DFT results

1. hexagonal ZrNbO2 in P-6, constrained to the ZrWO2 lattice: PBE electronic density of states near the Fermi level (within about 0.4 eV) 0.460 states/eV per atom
2. HfSe2, two-dimensional crystal: optB88-vdW softest optical mode frequency at q = 0 (negative if unstable) 89.76 1/cm
3. Ni2AuInSb in P3m1: PBEsol volume 16.7 Å³ per atom
4. monoclinic Hf3NbS8 in P2/m: r2SCAN+rVV10 calculated energy band gap 0.00 eV
5. anti-Ruddlesden-Popper Ca4Sb2O, constrained to the Ca4Bi2O lattice: PBEsol elastic tensor component C33 79.74 GPa, elastic tensor component C44 28.64 GPa, ν (Hill average) 0.209, polycrystalline longitudinal sound velocity 4.803 km s⁻¹, transverse wave speed cT in a polycrystalline solid 2.913 km s⁻¹, elastic Debye temperature θD 324.6 K
6. monoclinic HfNb3O8 in C2/m: PBEsol volume 12.0 Å³ per atom
7. wurtzite BP in P63mc: r²SCAN softest optical mode frequency at q = 0 (negative if unstable) 224.1 1/cm, average ε∞ 8.676 [experiment: BP (F-43m): electronic permittivity 7.8 (300 K)]
8. monoclinic Al2TaPO8 in P2: PBEsol hole effective mass (harmonic mean over directions) 1.761 m_0
9. rhombohedral V2Ag4GaSi in R-3m: SevenNet-l3i5 (machine-learned potential) softest optical mode frequency at q = 0 (negative if unstable) 31.36 1/cm
10. tetragonal AuAg2AsO4 in I-42m: PBE density 7.520 g cm⁻³, average distance from each atom to its closest neighbor 2.001 Å, unit-cell edge length a 6.222 Å, unit-cell parameter c 6.293 Å, avg. NN distance at the Au site (8 neighbors) 2.836 Å
11. Cu6PtGa in P4/mmm, -3% biaxial strain in the (110) plane: PBE electronic density of states near the Fermi level (within about 0.2 eV) 0.358 states/eV per atom, E_strain 15.95 meV per atom, mean in-plane stress (negative in compression) -6.258 GPa
12. ilmenite-type ZnGeO3 in R-3: PET-MAD-S 1.6 (machine-learned potential) volume 9.9 Å³ per atom